Simulation summary

[r2SCAN+rVV10] Na2CdSiSe4 [I-4]: volume = 27.0 Å³ per atom
[DFT-r2SCAN] Lu2Au2Sn [P4/mbm]: volume = 22.3 Å³ per atom
[r2SCAN+rVV10] ScCrC2 [P6_3/mmc]: volume = 10.3 Å³ per atom
[DFT-r2SCAN] Cd2SbI [I-42d]: volume = 38.1 Å³ per atom